{"formula": "CsY(BH₄)₄", "sg": "I4₁/a", "xc": "r²SCAN", "mean electronic permittivity": 2.37}
{"formula": "MgHg2Cd2Te5", "sg": "I-4m2", "xc": "r2SCAN+rVV10", "theoretical least direct gap with spin-orbit coupling [eV]": 0.43}
{"formula": "Cs2Ba3Cu2Sb2S10", "sg": "C2/m", "xc": "r2SCAN and r2SCAN+rVV10", "electronic permittivity": 5.61, "ionic permittivity": 6.32, "refractive index": 2.37, "birefringence": 0.310, "reflectance below the gap": 0.165, "electronic polarisability [Å³ per formula unit]": 72.2}
{"formula": "V₃Si₂O₈", "sg": "Pc", "xc": "r2SCAN+U", "highest phonon frequency [cm-1]": 1038, "highest longitudinal phonon frequency at gamma [cm-1]": 1023, "mean phonon frequency [cm-1]": 468, "Debye temperature of the mean phonon frequency [K]": 897, "widest phonon gap [cm-1]": 111, "zero point energy [meV/atom]": 87.0}
{"formula": "FeNF2", "sg": "C2/m", "xc": "r2SCAN+U+rVV10", "highest phonon frequency [cm-1]": 2407}
{"formula": "YMgCrS₄", "sg": "Imma", "case": "for T = 300 K", "xc": "r²SCAN", "cubic forces at classical thermal displacements percent of harmonic": 18, "four phonon percent of heat carrying phonons scattering": 8, "tunnelling percent of conductivity": 3}
{"formula": "La₂TeS₂", "sg": "Immm", "case": "for T = 300 K", "xc": "r2SCAN+rVV10", "cubic forces at classical thermal displacements percent of harmonic": 18, "four phonon percent of heat carrying phonons scattering": 25, "tunnelling percent of conductivity": 3}
{"formula": "CaSn2F6", "sg": "P-1", "case": "holes", "xc": "r2SCAN+SOC", "highest power factor over relaxation time (300 K) [×10¹⁰ W/(m K² s)]": 10, "highest power factor over relaxation time (600 K) [×10¹⁰ W/(m K² s)]": 16, "highest power factor over relaxation time (900 K) [×10¹⁰ W/(m K² s)]": 17}